According to r2SCAN, Ca2SnSe3 in P-3m1 has a density of 4.50 g/cm³ and an E_coh of 4.15 eV/atom. At the r2SCAN level, KInO2 in P63/mmc shows an incompressibility of 100 GPa. According to HSE06, NaZnInSeS2 in R3m has a theoretical smallest direct band-gap energy E_g,dir of 2.30 eV and a theoretical band gap with SOC of 2.15 eV. According to r2SCAN+rVV10, aluminum phosphide (AlP) in P4/nmm has a volume per atom of 20.8 Å³ per atom. At the r2SCAN+U+rVV10 level, CuReO4 in P21/c shows a weighted surface energy of the Wulff shape of 0.44 J m-2, a dominant facet family's share of the equilibrium crystal shape (ECS) area of 37 %, an equilibrium crystal shape (ECS) flatness of 1.65, an equilibrium crystal shape (ECS) elongation of 1.12, a Wadell sphericity of the Wulff polyhedron of 0.88 and a 5 nm particle formation energy of -1.427 eV/atom. According to r2SCAN+rVV10, Rb2K2OCl2 in I4/mmm has a density of 2.65 g/cm³, an energy relative to competing phases of 23 meV/atom and an E_coh of 3.08 eV/atom. At the r2SCAN+rVV10 level, Bi4InTe7 in P-3m1 shows a magnetic moment of 0.00 μ_B/atom. At the r2SCAN+rVV10 level, LiGdZn2N16H32Cl8 in P2/m shows a formation energy of -0.56 eV/atom. At the r2SCAN level, Sr2CoRuO6 in C2/m shows a volume per atom of 11.9 Å³ per atom. At the r2SCAN+rVV10 level, CsZnCoTe3 in C222_1 shows a largest local moment of 2.13 μ_B, a net magnetization of 0.00 T, a magnitude of the spin polarization at the Fermi level of 0.00 % and an energy of the lowest non-ferromagnetic order relative to the ferromagnetic state of -46 meV per magnetic atom. According to r2SCAN, zirconium(IV) nitride (Zr3N4) in I4_132 has a magnetic moment of 0.00 μ_B/atom. At the r2SCAN level, Ruddlesden-Popper Sr3Fe2O6 shows an incompressibility of 120 GPa. At the r2SCAN level, Fe5AlB4 in Pmmm shows a largest local moment of 2.86 μ_B, a net magnetization of 1.30 T, a magnitude of the spin polarization at the Fermi level of 8 % and an energy of the lowest non-ferromagnetic order relative to the ferromagnetic state of 26 meV per magnetic atom. At the r2SCAN+rVV10 level, MnPd15Se31I in P1 shows a density of 6.66 g/cm³, an energy relative to competing phases of 46 meV/atom, an E_coh of 3.54 eV/atom and a DOS at E_F of 0.12 per eV per atom. According to r2SCAN+rVV10, W2PO8F(100) in C2 has a depth of the valence band maximum below the vacuum level in semilocal DFT of 8.59 eV and an EA (semi-local DFT) of 6.72 eV. At the r2SCAN level, Fe2Ga(210) in Pnma (remark: on (210), next to Fe) shows a N2 dissociation barrier relative to the adsorbed molecule at the r2SCAN level of 1.85 eV, an activation barrier E_a for dissociative adsorption of N2(g) calculated with the r2SCAN functional of 1.25 eV and a transition-state (TS) energy for N2 splitting at the r2SCAN level of 1.250 eV. At the r2SCAN+rVV10 level, potassium trifluorostannate(II) (KSnF3) in P2_12_12_1 shows a formation energy of -2.70 eV/atom. According to r2SCAN+rVV10, RbAlTiO4 in P6_3 has a density of 3.17 g/cm³, an energy relative to competing phases of 21 meV/atom and an E_coh of 6.07 eV/atom. According to r2SCAN, Ti6TaPd9 in P4/mmm has an elastic shear modulus of 36 GPa and a Young's modulus E of 100 GPa. At the r2SCAN level, Y2CoIn in Cmcm shows an elastic shear modulus of 35 GPa and a Young's modulus E of 87 GPa. At the r2SCAN+rVV10 level, MgInAsTe in R3m shows a magnetic moment of 0.00 μ_B/atom. At the r2SCAN level, RbPa2P3(0001) in P-3m1 shows a γ_surf of 0.51 J m-2. According to r2SCAN, PbHf4SnN3 in R3m has an incompressibility of 79 GPa. According to r2SCAN+rVV10, Ca2Cd2As2Se in R-3m has an incompressibility of 56 GPa. At the r2SCAN+U+rVV10 level, CuAsO4 in Cmmm shows a volume per atom of 9.3 Å³ per atom. At the r2SCAN level, AcNi2As2(501) in Imm2 (non-spin-polarized) shows a γ_surf of 0.97 J m-2. According to r2SCAN+rVV10, the (110) surface of Li5Bi4S9 in I4/mmm has a vacuum work function of 5.29 eV. According to HSE06, Zn2Al2Se5 in P2_1 has a theoretical smallest direct band-gap energy E_g,dir of 2.94 eV. According to r2SCAN+rVV10, Li2HgCl4 in Cmmm has an incompressibility of 28 GPa. At the r2SCAN level, Nb3Ni2Si in Cmcm shows a magnetic moment of 0.00 μ_B/atom. At the r2SCAN level, NdYGe2 in Pmn2_1 shows an incompressibility of 82 GPa. According to r2SCAN, LiTa4Os5(10-1) in C2/m has a vacuum work function of 4.17 eV.